Q: What does optB88-vdW give for trigonal NiAuSb2 (space group No. 164)?
A: The mean density of states in a window of roughly ±0.2 eV centred on E_F is 0.441 states/eV per atom and the average Fermi velocity is 6.534 10⁵ m/s.

Q: What does r2SCAN+SOC give for a (10-10)-cut slab of NbN (t ≈ 8 Å, outermost Nb atoms replaced with In)?
A: The mean density of states in a window of roughly ±0.2 eV centred on E_F is 0.299 states/eV per atom.

Task: estimate the LDA result for romarchite (SnO).
Answer: mean density of states in a window of roughly ±0.2 eV centred on E_F 0.056 states/eV per atom

Task: estimate the optB88-vdW result for an isolated sheet of monoclinic MoTaSe4 (space group No. 8) (number of layers: 2).
Answer: mean density of states in a window of roughly ±0.2 eV centred on E_F 0.583 states/eV per atom